Computed values

A neutral Ti-on-Cr antisite in Cr3GaTiSe8 (R3m) (26-atom cell) was studied in r2SCAN+rVV10, where its net magnetic moment of the simulation cell (spin only) equals 15.96 Bohr magnetons and its highest spin moment of any atom equals 2.987 Bohr magnetons.

trigonal LiYbCu₂P₂ (P3̄m1) was studied in DFT (PBEsol), where its density of states within about 0.2 eV of the Fermi energy equals 0.996 states/eV per atom.

Within WC+SOC, cubic WCr₃ (Fm3̄m) (remark: doubtful) is found to have a Fermi velocity averaged over the Fermi surface of 2.786 10⁵ m/s.

triclinic K₂MnHgCl₆ (P1̄) was studied in PET-OMat-S (machine-learned potential) (remark: not the ground state), where its lowest zone-centre optic mode frequency (negative when imaginary) equals 26.81 1/cm.